Simulation summary

| Compound | System | Functional | Remark | Result |
|---|---|---|---|---|
| Ru(0001), with a quarter layer of O in hcp hollows (2×2) | reaction MoCl5 → MoCl4* + Cl* at a full inhibitor layer of aniline (bound by aniline → C6H6N* + ½ H2; 4.0 per nm²), less one molecule per cell,, 1.76 nm² cell, gas at 10 Pa | transition-state theory on rev-vdW-DF2//r²SCAN+rVV10 | not checked against measurements; with estimated vibrations | E_a(from adsorbed state, 400 °C) in the Arrhenius rate law 0.80 eV; log10 of the surface reaction rate constant relative to the adsorbed state, k in s⁻¹, T = 400 °C 7.2; log10(k_rev/s⁻¹) at 400 °C 12.2; log10(r_fwd / s⁻¹) per site at 400 °C, reverse reaction neglected 4.1 |
| methylated amorphous SiO2 (a model of SiOCH), with 2.8 Si-CH3 and 1.4 OH per nm² | reaction C2H3O2* + HCl → AcOH + Cl* at a full inhibitor layer of acetic acid (bound by AcOH + OH* → C2H3O2* + H2O; 0.7 per nm²), 1.45 nm² cell, gas at 10 Pa | transition-state theory on HSE06-D3(BJ)//r²SCAN+rVV10 | r2SCAN+rVV10 missed its lab check on layers' densities and losses; a higher saddle may lie on the way; one patch of a glass that a learned potential made; the saddle covers only part of the step; the slab may have a lower form | E_a(from adsorbed state, 250 °C) in the Arrhenius rate law 0.74 eV; log10 of the surface reaction rate constant relative to the adsorbed state, k in s⁻¹, T = 250 °C 3.4; log10(k_rev/s⁻¹) at 250 °C 4.6; log10 of the reactive sticking coefficient at 250 °C -8.3 |
| Cu (111), bare | reaction [C8H17O3P]H* + RuO4 → [C8H17O3P]ORuO2(OH)* at a full inhibitor layer of octylphosphonic acid (bound by OctPO3H2 → PC8H18O3* + ½ H2; 5.4 per nm²), 1.48 nm² supercell, gas pressure 10 Pa | transition-state theory on rev-vdW-DF2//r²SCAN+rVV10 | not checked against measurements; with estimated vibrations | E_a(from adsorbed state, 250 °C) in the Arrhenius rate law 0.94 eV; log10 of the surface reaction rate constant relative to the adsorbed state, k in s⁻¹, T = 250 °C 2.5; log10(k_rev/s⁻¹) at 250 °C -2.8; log10 of the reactive sticking coefficient at 250 °C -10.9 |
| bare TiN(100) | reaction ZrCp(NMe2)3 → Zr(C5H5)(NMe2)2* + NMe2* (ZrCp(NMe2)3 = (cyclopentadienyl)tris(dimethylamido)zirconium) at a full inhibitor layer of aniline (bound by aniline → C6H6N* + ½ H2; 4.5 per nm²), less one molecule per cell,, 1.78 nm² cell, gas at 10 Pa | transition-state theory on optB88-vdW//r²SCAN+rVV10 | not checked against measurements; with estimated vibrations | E_a(from adsorbed state, 250 °C) in the Arrhenius rate law 1.88 eV; log10 of the surface reaction rate constant relative to the adsorbed state, k in s⁻¹, T = 250 °C -10.0; log10(k_rev/s⁻¹) at 250 °C -4.1; log10 of the reactive sticking coefficient at 250 °C -20.1 |
| monoclinic HfO2(001) (aminated, bridging NH2: 3.8 nm⁻², bridging OH: 3.8 nm⁻²) | reaction MoF6 → MoF5* + F*, 1.06 nm² supercell, gas pressure 10 Pa | transition-state theory on rev-vdW-DF2//r²SCAN+rVV10 | this method missed its lab check on sticking probabilities; includes a surface proton's move; other bonds change too; the slab has a lower form | E_a(from adsorbed state, 250 °C) in the Arrhenius rate law 0.28 eV; log10 of the surface reaction rate constant relative to the adsorbed state, k in s⁻¹, T = 250 °C 10.1; log10(r_fwd / s⁻¹) per site at 250 °C, reverse reaction neglected 4.0 |
| W (110), bare | reaction HfCp(NMe2)3 → C11H22HfN3* + H* (by C-H scission; HfCp(NMe2)3 = (cyclopentadienyl)tris(dimethylamido)hafnium) at a full inhibitor layer of butanethiol (bound by BuSH → C4H9S* + ½ H2; 6.1 per nm²), 1.48 nm² supercell, gas pressure 10 Pa | transition-state theory on optB88-vdW//r²SCAN+rVV10 | not checked against measurements; from a constrained structure, not a true saddle; with estimated vibrations | E_a(from adsorbed state, 250 °C) in the Arrhenius rate law 8.62 eV; log10 of the surface reaction rate constant relative to the adsorbed state, k in s⁻¹, T = 250 °C -74.9; log10 of the reactive sticking coefficient at 250 °C -88.1 |